Simulation summary

Lu(NH3)Cl3 in P-1 was studied in r²SCAN+rVV10, where its formation energy from the elements equals -1.57 eV per atom.

C11H13N3O3 in P21 was studied in r²SCAN+rVV10, where its mean Bader basin volume V_Bader of C equals 10.0 Å3, its mean Bader basin volume V_Bader of H equals 4.3 Å3, its mean Bader basin volume V_Bader of O equals 18.6 Å3 and its mean Bader basin volume V_Bader of N equals 15.5 Å3.